Calculations on P in fcc Rh at the Σ = 11 symmetric tilt boundary, GB plane (113), rotation axis [1-10] (solute replacing Rh at 1.3 Å from the GB plane, coverage of 1 atom per 0.84 nm²) with r²SCAN (remark: this method missed its lab check) yield an energy change on moving the solute from a substitutional site in bulk Rh to the segregation site of -0.68 eV.